1. Pt₄C (Pm3̄m): DFT (PBE) crystallographic density Dx 18.23 g/cm³, ⟨dNN⟩ 2.254 Å, unit cell dimension a 4.164 Å, d_avg (Pt site to first-shell neighbours) 2.657 Å
2. cubic YOF (F4̄3m): DFT (r2SCAN) crystallographic density Dx 5.277 g/cm³, ⟨dNN⟩ 2.331 Å, unit cell dimension a 5.383 Å, minimum nearest-neighbour distance for Y 2.331 Å [lab value: YOF (phase not stated): density 5.18 g/cm³]
3. MoSiC₂ (P3m1): DFT (PBEsol) crystallographic density Dx 5.413 g/cm³, ⟨dNN⟩ 1.912 Å, unit cell dimension a 3.092 Å, lattice constant c 10.97 Å, mean distance between the molybdenum site and the 4 closest atoms 2.027 Å
4. BaRbFe₄As₄ (Cmmm): DFT (PBE) crystallographic density Dx 6.156 g/cm³, ⟨dNN⟩ 2.547 Å, unit cell dimension a 5.452 Å, unit-cell edge length b 13.53 Å, lattice constant c 5.454 Å, mean distance between the barium site and the 12 closest atoms 3.571 Å
5. ordered Ti₀.₅Zr₀.₅N (P6̄m2): DFT (PBEsol) crystallographic density Dx 6.574 g/cm³, ⟨dNN⟩ 2.175 Å, unit cell dimension a 3.046 Å, lattice constant c 5.252 Å, mean distance between the titanium site and the 6 closest atoms 2.154 Å
6. VMn₅Co₄ (P4/mmm): DFT (PBEsol) (remark: doubtful) crystallographic density Dx 8.345 g/cm³, ⟨dNN⟩ 2.434 Å, unit cell dimension a 2.831 Å, lattice constant c 13.94 Å, d_avg (Mn site to first-shell neighbours) 2.527 Å
7. IrNiGe (Amm2): DFT (PBE) crystallographic density Dx 13.05 g/cm³, ⟨dNN⟩ 2.390 Å, unit cell dimension a 3.761 Å, unit-cell edge length b 10.56 Å, lattice constant c 6.222 Å, d_avg (Ir site to first-shell neighbours) 2.753 Å
8. TaSiGe2 (P-4m2): DFT (PBEsol) crystallographic density Dx 6.352 g/cm³, ⟨dNN⟩ 2.446 Å, unit cell dimension a 3.898 Å, lattice constant c 6.096 Å, mean distance between the tantalum site and the 4 closest atoms 2.534 Å
9. Fe2PtPd (P4/mmm), spins alternating (100) planes: DFT (PBE) crystallographic density Dx 12.36 g/cm³, ⟨dNN⟩ 2.676 Å
10. W₃AlC₂ (P6₃/mmc): DFT (PBEsol) crystallographic density Dx 13.57 g/cm³, ⟨dNN⟩ 2.227 Å, unit cell dimension a 3.033 Å, lattice constant c 18.51 Å, d_avg (W site to first-shell neighbours) 2.136 Å
11. rock-salt PbSe: DFT (r2SCAN) crystallographic density Dx 8.091 g/cm³, ⟨dNN⟩ 3.085 Å, unit cell dimension a 6.170 Å, mean distance between the selenium site and the 6 closest atoms 3.085 Å [lab value: density 8.1 g/cm³ (clausthalite, 288 K), a = 6.12 Å (cubic, 298 K)]
12. GaAl₂P₃ (P3̄m1): DFT (PBE) crystallographic density Dx 3.609 g/cm³, ⟨dNN⟩ 2.542 Å, unit cell dimension a 3.607 Å, lattice constant c 17.69 Å, mean distance between the phosphorus site and the 6 closest atoms 2.552 Å
13. rhombohedral CrCl₃ (R3̄): rVV10 crystallographic density Dx 2.946 g/cm³, ⟨dNN⟩ 2.367 Å, unit cell dimension a 6.015 Å, lattice constant c 17.09 Å, mean distance between the chlorine site and the 2 closest atoms 2.368 Å [lab value: a = 6 Å (FeCl3 type); CrCl3 (hexagonal): density 2.87 g/cm³ (298 K)]
14. HfNb₃Si₄ (Pmmm): DFT (PBEsol) crystallographic density Dx 7.488 g/cm³, ⟨dNN⟩ 2.601 Å, unit cell dimension a 3.594 Å, unit-cell edge length b 4.640 Å, lattice constant c 7.574 Å, mean distance between the niobium site and the 12 closest atoms 2.842 Å
15. Mg2GeZnO4 (P4mm): DFT (PBE) crystallographic density Dx 4.349 g/cm³, ⟨dNN⟩ 2.102 Å, unit cell dimension a 3.014 Å, lattice constant c 10.53 Å, mean distance between the germanium site and the 6 closest atoms 2.361 Å
16. TiMo₂S₃Se₃ (P3m1): PBE+D3(BJ) crystallographic density Dx 5.675 g/cm³, ⟨dNN⟩ 2.448 Å, unit cell dimension a 3.264 Å, lattice constant c 18.17 Å, mean distance between the titanium site and the 6 closest atoms 2.467 Å
17. PdFe₂Pt₄Ni₅ (Pmm2): DFT (LDA) crystallographic density Dx 14.58 g/cm³, ⟨dNN⟩ 2.528 Å, unit cell dimension a 3.587 Å, unit-cell edge length b 3.699 Å, lattice constant c 11.09 Å, mean distance between the palladium site and the 12 closest atoms 2.615 Å
18. WHfO4 (Pnc2): DFT (PBEsol) crystallographic density Dx 10.15 g/cm³, ⟨dNN⟩ 2.002 Å, unit cell dimension a 5.104 Å, unit-cell edge length b 4.729 Å, lattice constant c 5.781 Å, mean distance between the hafnium site and the 6 closest atoms 2.093 Å
19. CdFeOS (R3m): DFT (PBEsol) crystallographic density Dx 6.445 g/cm³, ⟨dNN⟩ 2.300 Å, unit cell dimension a 3.282 Å, lattice constant c 17.92 Å, mean distance between the cadmium site and the 3 closest atoms 2.361 Å
20. TaVS₅ (Pm): DFT (LDA) crystallographic density Dx 4.784 g/cm³, ⟨dNN⟩ 2.271 Å, unit cell dimension a 4.539 Å, unit-cell edge length b 4.120 Å, lattice constant c 7.283 Å, β (conventional cell) 91.79 °
21. AgCu3Ru2S6 (C2/m): DFT (PBE) crystallographic density Dx 4.848 g/cm³, ⟨dNN⟩ 2.221 Å, unit cell dimension a 6.309 Å, unit-cell edge length b 10.98 Å, lattice constant c 7.250 Å, β (conventional cell) 109.1 °
22. rock-salt ScP: DFT (PBEsol) crystallographic density Dx 3.486 g/cm³, ⟨dNN⟩ 2.625 Å, unit cell dimension a 5.250 Å, mean distance between the phosphorus site and the 6 closest atoms 2.625 Å [lab value: density 3.364 g/cm³ (X-ray), a = 5.312 Å (NaCl type)]
23. SrPd2Ge2 (I4/mmm): DFT (PBEsol) crystallographic density Dx 7.592 g/cm³, ⟨dNN⟩ 2.678 Å, unit cell dimension a 4.371 Å, lattice constant c 10.20 Å, mean distance between the palladium site and the 4 closest atoms 2.508 Å [lab value: a = 4.422, c = 10.131 Å (ThCr2Si2 type, polycrystal, powder X-ray diffraction)]
24. TbIn₂Ga (Fm3̄m): DFT (PBEsol) crystallographic density Dx 8.052 g/cm³, ⟨dNN⟩ 3.131 Å, unit cell dimension a 7.231 Å, mean distance between the indium site and the 8 closest atoms 3.131 Å